DFT results

According to r2SCAN meta-GGA, La6Pt13Al4 (Im-3m) has an unscreened Drude ħω_p of 2.05 eV, a lowest plasmon excitation energy of 12.55 eV, a −ε_1/ε_2 at 633 nm of 0.23, an opaque-surface solar absorptance α_sol of 43 %, a fraction of daylight transmitted by a 10-nm-thick film of 32 % and a mean ε2 over 800–2500 nm (interband only, no Drude term) of 45.

According to r2SCAN+U, Ca3CoNb2O9 (P21/c) has an average electron effective mass of 3.50 m0.

According to r2SCAN meta-GGA, CaCo5Si3 (Cmcm) has an atomic volume of 14 Å3/atom.

According to r2SCAN meta-GGA, Y6BS5 (C2/m) has a bulk modulus of 92 GPa.

At the r2SCAN meta-GGA level, LaRuIn2 (Cmcm, #63) shows an optical reflectivity R at 450 nm of 47 %, an optical reflectivity R at 550 nm of 47 %, an optical reflectivity R at 633 nm of 48 % and an optical reflectivity R at 650 nm of 47 %.

According to r2SCAN+U, NaCd2CrF8 (Cmmm) has a hole mass along the a-axis of 18 m0 and a m_h* along c of 29 m0.

At the r2SCAN meta-GGA level, Yb5O4(SeO3)2Cl3 (C2/m, #12) shows a ΔE_f of -2.5 eV/atom.

According to r2SCAN meta-GGA, Pd5HgAs (P4/mmm) has an interband contribution to ε_2 at 3 eV of 11 and an interband contribution to ε_2 at 5 eV of 5.0.